DFT results

When a Ga atom (bonded to 4 O; 1.92 Å from the defect) at an O vacancy (charge +2; the missing O was bonded to 1 In, 2 Ga and 1 Zn; nearest metals Ga at 1.9 Å, Ga at 2.0 Å, Zn at 2.1 Å, In at 2.5 Å and Zn at 3.7 Å) in reduced-density amorphous InGaZnO4 (ρ = 5.24 g cm⁻³) is calculated with HSE06 on r²SCAN geometries (remark: such values missed their lab check; a learned potential made the glass; includes a lasting rearrangement of the glass), the gallium-71 quadrupolar coupling C_Q is 12.0 MHz.